Within r²SCAN + spin-orbit coupling, n-type conduction in ScCuCaSe3 (P21/m, No. 11) (remark: The undoped crystal's own electrons and holes change the coefficient by 10 μV/K or more up to 10¹⁸ per cm³ at 600 K and up to 10¹⁹ at 900 K, and the second set's often at heavier doping and lower temperature too. Those values hang on the gap, and on giving electrons and holes the same relaxation time. r2SCAN usually makes a gap too narrow. HSE06 gives these bands a gap of 1.21 eV) is found to have a max. power factor/τ (T = 300 K) of 6.3 ×10¹⁰ W/(m K² s), a max. power factor/τ (T = 600 K) of 13 ×10¹⁰ W/(m K² s) and a max. power factor/τ (T = 900 K) of 18 ×10¹⁰ W/(m K² s). TaScCa2O6 (P21/m, No. 11) was studied in r2SCAN, where its mean on-site interatomic force constant (IFC) for Ca equals 121 N/m, its mean on-site interatomic force constant (IFC) for Sc equals 265 N/m, its mean on-site interatomic force constant (IFC) for Ta equals 496 N/m and its mean on-site interatomic force constant (IFC) for O equals 195 N/m. AlTi2C (R3m, No. 160) was studied in r2SCAN, where its vibrational free energy at 50 K equals 65 meV/atom, its vibrational free energy at 100 K equals 64 meV/atom, its vibrational free energy at 200 K equals 57 meV/atom, its vibrational free energy at 298 K equals 42 meV/atom, its vibrational free energy at 600 K equals -41 meV/atom and its vibrational free energy at 1000 K equals -206 meV/atom. Within r²SCAN and HSE06, RuInCa2O6 (P21/c, No. 14) is found to have an ε_inf of 5.11, a phonon contribution to the static permittivity of 15.1, a n of 2.26, a n_max − n_min of 0.050, a sub-bandgap reflectance of 0.149 and an αel of 16.7 Å³ per formula unit. N-type conduction in Au2PdF6 (P-1, No. 2) was studied in HSE06 + spin-orbit coupling, where its max. power factor/τ (T = 300 K) equals 13 ×10¹⁰ W/(m K² s), its max. power factor/τ (T = 600 K) equals 27 ×10¹⁰ W/(m K² s) and its max. power factor/τ (T = 900 K) equals 33 ×10¹⁰ W/(m K² s). RuAsO4 (I41md, No. 109) was studied in r2SCAN, where its average phonon frequency equals 405 cm⁻¹, its Debye temperature from the mean phonon frequency equals 777 K, its largest phonon band gap equals 44 cm⁻¹, its zero-point vibrational energy (ZPVE) equals 75.3 meV/atom and its specific heat capacity at constant volume cV (T = 298 K) equals 0.451 J/(g K). Within HSE06 + spin-orbit coupling, Ca5As4 (Cmce) is found to have an intrinsic a-axis thermopower at 600 K of 563 μV/K, an intrinsic a-axis thermopower at 900 K of 407 μV/K, an intrinsic Seebeck coefficient along the b axis at 600 K of -134 μV/K, an intrinsic Seebeck coefficient along the b axis at 900 K of -157 μV/K, an undoped c-axis Seebeck coefficient at 600 K of -29 μV/K and an undoped c-axis Seebeck coefficient at 900 K of -67 μV/K. Within r2SCAN, TaBi3O7 (P-1, No. 2) is found to have an electron Fröhlich coupling constant of 3.33, an electron polaron binding energy of 198 meV, an e⁻ polaron eff. mass of 3.4 m0, an αh of 2.78, a binding energy E_pol of a hole polaron of 164 meV and an effective mass of the hole polaron of 2.0 m0. Holes in MgNb2O6 (Pbcn) was studied in HSE06 + spin-orbit coupling, where its S at carrier concentration 1e+18 cm⁻³ and T = 600 K equals 819 μV/K, its S at carrier concentration 1e+19 cm⁻³ and T = 600 K equals 621 μV/K, its S at carrier concentration 1e+20 cm⁻³ and T = 600 K equals 423 μV/K and its S at carrier concentration 1e+21 cm⁻³ and T = 600 K equals 227 μV/K. BiCa3Te (Cmce, No. 64) (absolute temperature 600 K) was studied in r²SCAN+rVV10, where its frequency ω at which the normalized cumulative κL of 100 nm grains reaches 50% equals 33 cm⁻¹ and its frequency ω at which the normalized cumulative κL of 100 nm grains reaches 90% equals 106 cm⁻¹. Within r²SCAN + spin-orbit coupling, free holes in Ca3P2O8 (R-3m, No. 166) is found to have a S at carrier concentration 1e+18 cm⁻³ and T = 600 K of 820 μV/K, a S at carrier concentration 1e+19 cm⁻³ and T = 600 K of 622 μV/K, a S at carrier concentration 1e+20 cm⁻³ and T = 600 K of 424 μV/K and a S at carrier concentration 1e+21 cm⁻³ and T = 600 K of 229 μV/K. Hg3MgTe4 (I-42m, No. 121) was studied in r²SCAN + spin-orbit coupling (remark: The undoped crystal's own electrons and holes change the coefficient by 10 μV/K or more up to 10¹⁸ per cm³ at 300 K, up to 10¹⁹ at 600 K and up to 10¹⁹ at 900 K, and the second set's often at heavier doping and lower temperature too. Those values, of which some even have their sign reversed, hang on the gap, and on giving electrons and holes the same relaxation time. r2SCAN usually makes a gap too narrow. HSE06 gives these bands a gap of 0.54 eV), where its intrinsic a-axis thermopower at 300 K equals -266 μV/K, its intrinsic a-axis thermopower at 600 K equals -142 μV/K, its intrinsic a-axis thermopower at 900 K equals -105 μV/K, its undoped c-axis Seebeck coefficient at 300 K equals -261 μV/K, its undoped c-axis Seebeck coefficient at 600 K equals -138 μV/K and its undoped c-axis Seebeck coefficient at 900 K equals -101 μV/K.